According to ωB97M-V//ωB97X-D3(BJ), the gas-phase dissociation AlCl2(NHMe) → AlCl(NHMe) + Cl (remark: not checked against measurements) has a D_0 of 5.19 eV.
According to LAK, an O vacancy in an Ru(0001)–a-SiO2–Ru(0001) sandwich containing 1.1 surplus O atoms per nm² (distance to the outermost electrode plane 3.8 Å, interface 2, in am-SiO2, coordination 2 Si, sheet density 10.5×10¹³ cm⁻²) (remark: one site in one model) has a number of electrons transferred from the defect to the electrode (Bader) of 0.00.
According to transition-state theory on optB88-vdW//r2SCAN+rVV10, the reaction O-H* + MoO2Cl2 → O-MoO2Cl* + HCl at a full inhibitor layer of aniline (bound by aniline + OH* → C6H6N* + H2O; 2.7 per nm²), less one molecule per cell, on a-TiO2 with an OH site density of 4.1 sites/nm² (10 Pa gas pressure, 1.46 nm² cell) (remark: not checked against measurements; one patch of a glass that a learned potential made; with estimated vibrations) has a log10(k/s⁻¹) from the adsorbed state at 400 °C of 6.3.
At the transition-state theory on r2SCAN+rVV10 level, the reaction [C8H17O3P]H* + HfCp(NMe2)3 → [C8H17O3P]Hf(C5H5)(NMe2)2* + HNMe2 (HfCp(NMe2)3 = (cyclopentadienyl)tris(dimethylamido)hafnium) at a full inhibitor layer of octylphosphonic acid (bound by OctPO3H2 → PC8H18O3* + ½ H2; 5.4 per nm²), less one molecule per cell, on bare W(110) (1.48 nm² cell, gas at 10 Pa) (remark: not checked against measurements; from a constrained structure, not a true saddle; the reference layer relaxed to a lower form; with estimated vibrations) shows an Ea(from adsorbed state, 250 °C) in the Arrhenius rate law of 7.24 eV, a log10 of the pre-exponential factor for the reaction from the adsorbed state in s⁻¹ at 250 °C of 8.2, a log10(k/s⁻¹) from the adsorbed state at 250 °C of -61.5 and a log10 of the reaction probability per surface collision at 250 °C of -75.2.
At the r2SCAN+rVV10 level, wurtzite AlN with 8.33% B on the cation sublattice ((0001)-oriented film at -3% biaxial strain, single Al44B4N48 special quasirandom structure, monodomain) (remark: this method missed its lab check) shows an effective d33 of a film clamped by its substrate, along the film normal of 1.48 pm/V.
According to PBE0-D3(BJ)//ωB97X-D3(BJ), the gas-phase dipolar dissociation e⁻ + CF3CH2CH3 → CF3⁻ + C2H5⁺ + e⁻ (parent molecule: 1,1,1-trifluoropropane) (remark: not checked against measurements) has a thermodynamic threshold (T = 0 K) of 10.79 eV.
According to ωB97M-V//r2SCAN+rVV10, SiH3(NMe2) adsorbed on hydroxylated rutile SnO2(110), with 4.7 terminal OH and 4.7 bridging OH per nm² (molecularly adsorbed at 0.78 per nm²) (remark: not checked against measurements; depends on the slab's thickness) has an adsorption energy, defined as E(adsorbate/surface) − E(surface) − E(free adsorbate) of -0.66 eV.
At the DFT (LDA) level, wurtzite GaN with 25% Sc on the cation sublattice ((0001)-oriented film at +1% biaxial strain, single Ga36Sc12N48 special quasirandom structure, monodomain) (remark: not checked against measurements) shows a C11 of 293 GPa, a C12 of 137 GPa, a C13 of 121 GPa, a C33 of 246 GPa and a C44 of 83 GPa.
At the LAK on r2SCAN geometries level, a Ga atom (bonded to 4 O; to 5 O without the defect; 3.90 Å from the defect) at an O vacancy (charge +2; the missing O was bonded to 1 In, 1 Ga and 1 Zn; nearest metals Zn at 1.7 Å, In at 2.1 Å, Ga at 2.9 Å, Zn at 3.2 Å and Zn at 3.5 Å) in amorphous InGaZnO4 cooled from the melt at 270 K/ps (remark: such values missed their lab check; a learned potential made the glass; includes a lasting rearrangement of the glass; the sign means little, as η is near 1) shows a ⁷¹Ga quadrupolar coupling constant C_Q of 24.2 MHz.
At the ωB97M-V//PBE0-D3(BJ) level, the gas-phase reaction AlCl3 → AlCl2 + Cl (remark: not checked against measurements) shows a BDE at 298 K of 487.8 kJ/mol, a ΔrG (298 K, 1 bar) of 446 kJ/mol, a ΔrG (500 K, 1 bar) of 417 kJ/mol and a ΔrG (700 K, 1 bar) of 388 kJ/mol.
According to PBEsol ΔSCF on r2SCAN geometries, the point defect Sb_Zn in wurtzite ZnO (P6_3mc) (charge +3, atom: Zn with 3 O at 1.90 Å, 5.4 Å from the defect) (remark: such values missed their lab check, which had only other elements) has a ΔBE(Zn 2p) vs. defect-free bulk of 1.57 eV.
At the r2SCAN+rVV10 level, a gain peak (mostly the symmetric N-H stretch of NH2 bonded to Si) in the infrared difference spectrum (after less before, reacting groups only, field normal to the surface, 20 cm-1 line width) of the step N-H* + MoO2Cl2 → N-MoO2Cl* + HCl on Si(100)-2×1 saturated with one NH2 and one H per dimer (NH2 groups aligned on one side of the row) (cell area 1.2 nm²) (remark: not checked against measurements; this method's intensities are noisy on Si and Ge, and weak ones by twofold or more; the product may have lower forms) shows an IR band strength gained per cell, quoted for a single line with the same peak height of 2.3 km/mol.